formula; space group; system; functional; surface energy [J/m2]
Ti3GeO8; C222, orthorhombic; (110) surface plane; r2SCAN meta-GGA; 1.02
La6RuGa2; P-62m, hexagonal; (11-21) surface plane; r2SCAN meta-GGA; 0.82
LiNbO3-type ZnTiO3; R3c; (11-20) surface; r2SCAN meta-GGA; 1.35
MgHfGe3O9; R-3, rhombohedral; (0001) surface plane; r2SCAN meta-GGA; 1.10